Calculated properties

According to vdW-DF2, Y₆LuGaO (F4̄3m, cubic) has an electronic density of states near the Fermi level (within about 0.4 eV) of 1.066 states/eV per atom.

At the HISS level, a neutral Pd-on-Ga antisite (PdGa) in Y₂PdGa (Fm3̄m, cubic) (32-atom supercell) shows an electronic density of states near the Fermi level (within about 0.4 eV) of 0.435 states/eV per atom.

According to HSE, NbPt₃ (P2₁/m, monoclinic) has an electronic density of states near the Fermi level (within about 0.4 eV) of 0.328 states/eV per atom.

At the r²SCAN level, a neutral S-site vacancy (VS) (site 6 of 8) in a sheet of SnTiNb₂S₈ (36-atom supercell) shows an electronic density of states near the Fermi level (within about 0.4 eV) of 0.296 states/eV per atom.

At the HSE level, Ti substituting for Hf (TiHf) in HfZr₃N₄ (P6̄m2, hexagonal) (substitution level 1/4) shows an electronic density of states near the Fermi level (within about 0.4 eV) of 0.211 states/eV per atom.

At the GGA-PBEsol level, a neutral Zr-site vacancy (VZr) (site 2 of 3) in Zr₅Ru (P4/mmm, tetragonal) (24-atom supercell) shows an electronic density of states near the Fermi level (within about 0.4 eV) of 1.164 states/eV per atom.

At the rev-vdW-DF2 level, Ta2ZnBr2Cl4 (C2/m) (remark: doubtful: the average over energy may be far from the value at the Fermi level itself, and can even change the other way) shows an electronic density of states near the Fermi level (within about 0.4 eV) of 0.336 states/eV per atom.

At the optB88-vdW level, Y₂CuZnAs₂O₂ (P4̄m2, tetragonal) shows an electronic density of states near the Fermi level (within about 0.4 eV) of 0.213 states/eV per atom.